First-principles data

Task: estimate the DFT-PBEsol result for the band of the torsion of OH bonded to Si (2 modes per cell) at the reacting site after the step O-H* + Hf(OMe)4 → O-Hf(OMe)3* + MeOH on α-cristobalite SiO2(101) surface with 4.9 single silanol groups per nm² (1.6 nm² cell) (remark: not checked against measurements; the product may have lower forms; rough, from few k-points).
Answer: in-plane infrared intensity Ix + Iy per cell 30 km/mol

Task: estimate the DFT-PBEsol result for the band of the bend of SiH bonded to three Si (2 modes per cell) at the reacting site before the step BH3(g) + H* → BH2* + H2(g) (at a surface Ge atom next to Si) on Si(001)(2×1)-H (2.4 nm² cell) (remark: not checked against measurements).
Answer: IIR per cell (E ⊥ surface) 0.2 km/mol